Simulation summary

At the DFT (PBE) level, a free-standing 2D crystal of WTe$_{2}$ (tungsten telluride) (-0.8% equibiaxial in-plane strain) shows a strain energy of 1.730 meV/atom and an avg. in-plane σ$_{2D}$ (tension > 0) of -0.865 N/m.

According to DFT (LDA), HgCdSTe in R3m (-0.75% biaxial strain in the (10-10) plane) has a strain energy of 0.580 meV/atom and an average in-plane stress (tensile positive) of -0.464 GPa.